- α-quartz SiO₂, B-B pair (B_{Si}–B_{Si}), charge state -1, total spin 1/2, approximate point group C1: PBEsol on HSE06 geometries net spin on all the B atoms -0.02 electrons, net spin on all the O atoms 1.01 electrons, net spin on all the Si atoms 0.01 electrons
- zinc-blende SiGe (space group F-43m), interstitial B, an ordered alloy, charge 0, spin 1/2, about Cs symmetry: r2SCAN on HSE06 geometries (remark: this charge is never the stable one) net spin on all the B atoms 0.02 electrons, net spin on all the Ge atoms 0.67 electrons, net spin on all the Si atoms 0.32 electrons
- diamond cubic Si (space group Fd-3m), B on Si's site next to a vacancy of Si, charge -1, spin 1, about C3v symmetry: HSE06 hybrid DFT net spin on all the B atoms -0.01 electrons, net spin on all the Si atoms 2.01 electrons
- β-Si₃N₄, B-H pair (B_{Si}–Hᵢ), charge state -1, total spin 1/2, approximate point group C1: PBEsol on HSE06 geometries (remark: this charge is never the stable one) net spin on all the B atoms 0.00 electrons, net spin on all the H atoms 0.75 electrons, net spin on all the N atoms 0.24 electrons, net spin on all the Si atoms 0.01 electrons